First-principles data

Within DFT (PBEsol), SnSi2CGe2 (I-4m2) (remark: without LO-TO splitting) is found to have a top zone-centre optical mode of 507 cm⁻¹.